Computed values

Compound  Case  Method  Remark  Result
dissociation of adsorbed Ru(acac)2(CO)₂ into Ru(acac)(CO)₂* and acac* on ruthenium(101̄5) bearing a NH precoverage of 5.9 nm⁻²  1.69 nm² cell, acac: acetylacetonate  harmonic transition-state theory on RPBE//rev-vdW-DF2  the layer rearranges into a higher form than its reference, and a lower one may exist; the search may have missed a lower arrangement of the layer; DFT didn't follow the whole path; may be too fast, as any rise to the separated fragments isn't counted; the reactant is unbound in this method, so this means little  log10 of the forward rate constant in s⁻¹ at 200 °C 4.0; log10 of the forward rate constant in s⁻¹ at 300 °C 6.0; log10 of the forward rate constant in s⁻¹ at 400 °C 7.4
HCOOH* dissociation into HCO* and OH* on Ir(111) with 2.9 preadsorbed CH₂CHCH₂ per nm²  1.03 nm² surface supercell  harmonic transition-state theory on rev-vdW-DF2  this method missed its lab check on clean surfaces' barriers  log10 of the forward rate constant in s⁻¹ at 200 °C 8.2; log10 of the forward rate constant in s⁻¹ at 300 °C 8.8; log10 of the forward rate constant in s⁻¹ at 400 °C 9.2; common logarithm of the rate constant of the back reaction in s⁻¹ per site, at 300 °C and unit coverages 9.0
reaction Mo((CH3)3CN)2Cl2* → Mo((CH3)3CN)Cl2* + (CH3)3CN* on Mo(110) precovered with 3.4 C2H5 per nm²  1.75 nm² surface supercell  harmonic transition-state theory on RPBE//rev-vdW-DF2  it may split as it lands; may be too fast, as any rise to the separated fragments isn't counted  log10 of the forward rate constant in s⁻¹ at 200 °C -1.9; log10 of the forward rate constant in s⁻¹ at 300 °C 0.5; log10 of the forward rate constant in s⁻¹ at 400 °C 2.2
splitting of Al(CH₃)₂F* into co-products Al(CH₃)F* and CH₃* on the (211) face of rhodium  -  harmonic transition-state theory on rev-vdW-DF2  this method missed its lab check on barriers  log10 of the forward rate constant in s⁻¹ at 200 °C 12.3; log10 of the forward rate constant in s⁻¹ at 300 °C 12.3; log10 of the forward rate constant in s⁻¹ at 400 °C 12.3; common logarithm of the rate constant of the back reaction in s⁻¹ per site, at 300 °C and unit coverages 9.4; log10 of the reactive uptake coefficient per gas-surface collision at T = 300 °C 0.0
surface decomposition of AlCl₂I* to AlCl₂* + I* on the Al termination of NiAl(100)  -  harmonic transition-state theory on optB88-vdW//rev-vdW-DF2  the same calculation in rev-vdW-DF2 missed its lab check on barriers  log10 of the forward rate constant in s⁻¹ at 200 °C 11.0; log10 of the forward rate constant in s⁻¹ at 300 °C 11.3; log10 of the forward rate constant in s⁻¹ at 400 °C 11.5; common logarithm of the rate constant of the back reaction in s⁻¹ per site, at 300 °C and unit coverages 10.1; log10 of the reactive uptake coefficient per gas-surface collision at T = 300 °C 0.0
splitting of CH₃C(CH₃)NCCH₂* into CH₃CCH₃* and CH₂CN* on the (010) face of NiSi terminated by nickel and silicon (b the shortest axis, c the longest)  -  harmonic transition-state theory on optB88-vdW//rev-vdW-DF2  the same calculation in rev-vdW-DF2 missed its lab check on barriers  log10 of the forward rate constant in s⁻¹ at 200 °C 2.0; log10 of the forward rate constant in s⁻¹ at 300 °C 4.1; log10 of the forward rate constant in s⁻¹ at 400 °C 5.6; common logarithm of the rate constant of the back reaction in s⁻¹ per site, at 300 °C and unit coverages 1.7